First-principles data

compound  symmetry  system  functional  remark  total (electronic + ionic) dielectric constant  expt.
TiO2  P6222  -  r2SCAN  -  7.8  TiO2 (phase not stated): static permittivity = 104 (ceramic, at 3 GHz)
Cd3BeS2Se2  Cmm2  -  PBEsol  doubtful  10.1  -
zirconia  Pca2₁  -1.5% biaxial strain parallel to (001), zero out-of-plane strain  PBEsol  -  23.7  ZrO2 (phase not stated): static permittivity = 25 (gate dielectric)
normal spinel magnesium aluminate  -  biaxially strained by -1% in the (001) plane  PBEsol  -  8.1  unstrained MgAl2O4 (spinel, Fd-3m): static permittivity = 8.6 (ceramic, plasma-sprayed free-standing coating, at 10 kHz)
MgZnO₂  Pmn2₁  at p = 5 GPa  PBEsol  -  7.1  -
ZnCdSeTe  P3m1  -  PBEsol  doubtful  11.3  -
4H-SiC  P63mc  +3.6% shear strain between [11-20] and [1-100]  PBEsol  -  10.6  unstrained SiC (4H, P63mc): static permittivity = 10
Na2O  Fm-3m  +2.4% uniaxial strain along [111], other dimensions held  LDA  -  7.0  unstrained Na2O (Fm-3m): static permittivity = 15 (at 450 MHz)
titanium orthosilicate  Cmmm  biaxially strained by +0.75% in the (001) plane  PBEsol  doubtful  214.4  Ti0.5Si0.5O2 (alloy): static permittivity = 23 (sol-gel film calcined at 600 C, 0.5 kHz to 13 MHz, approximate)
K2NiF4-type barium orthoplumbate  -  [001], [110] shear strain component = +3.6%  PBE  doubtful  41.3  -
indium(I) chloride  Cmcm  -  PBEsol  doubtful  50.5  -
RbLaS₂  R-3m  +2.4% biaxial strain parallel to (10-10), zero out-of-plane strain  PBEsol  -  13.9  -